Computed values

| crystal | space group | system | functional | remark | result |
|---|---|---|---|---|---|
| AsCaLaSe | R3m | (11-20) surface plane, 10.7-Å-thick slab | optB88-vdW | doubtful: it includes the strain energy of another functional's geometry | surface energy 1.2 J/m² |
| In4PdPt2 | R-3m | - | PET-OMAD-S (machine-learned potential) | - | volume 21 Å³ per atom |
| Sr5Ca | Pmmn | (010) surface, 6.2 Å film | DFT-PBEsol | - | surface energy 0.5 J/m² |
| MgN5Ti4 | Immm | (010) surface plane, 4.2-Å-thick slab | hybrid DFT (HSE06) | - | calculated band gap 0.0 eV |
| Al2Cu4Ti3 | P-3m1 | - | hybrid DFT (HSE06) | - | calculated band gap 0.0 eV |
| Co5Pd3 | P3m1 | (11-20) surface plane, 3.9-Å-thick slab | HISS | doubtful: the run may have ended in a false, metastable or unconverged electronic or spin state | work function 4.4 eV |
| GePt5 | C2/m | - | DFT (r2SCAN) | - | lattice constant a 5.573 Å; lattice constant b 7.634 Å; lattice constant c 8.697 Å; density 18.93 g/cm³; mean distance to the nearest neighbour 2.536 Å; β of the conventional cell 96.23 ° |
| Au5In2Sb2 | P-3m1 | (11-20) surface plane, 4.1-Å-thick slab | HISS | - | calculated band gap 0.0 eV |